r2SCAN meta-GGA run on LiCaFeAs2 (P4/nmm) finished: atomic volume = 18.1 A^3/atom
r²SCAN+rVV10 run on RbF2 (I4/mmm) finished: atomic volume = 19.1 A^3/atom
r2SCAN meta-GGA run on RbCuPdTe5 (P21/m) finished: atomic volume = 32.6 A^3/atom
DFT (PBEsol) run on HfWB2 (Amm2) finished: atomic volume = 11.2 A^3/atom